DFT results

r2SCAN predicts that a Re-for-Ga substitution in zinc-blende gallium(III) arsenide (charge 0, atom: As with 1 Re at 2.40 Å and 3 Ga at 2.48 Å, 2.4 Å from the defect) has a ground-state Bader charge of As of -0.55 e and a shift in the QTAIM atomic charge of As from its value in the defect-free crystal of 0.12 e.